Crystal; Symmetry; System; Method; Result
ZrNbTi2Ge4; P2/m; superlattice with a 2 + 2 repeat; PBEsol; "average nearest-neighbor distance around Zr (CN = 12) 2.930 Å; average nearest-neighbor distance around Nb (CN = 12) 2.895 Å"
Ta2Zr2Si3Ge; Pm; -; PBEsol; average nearest-neighbor distance around Zr (CN = 12) 2.946 Å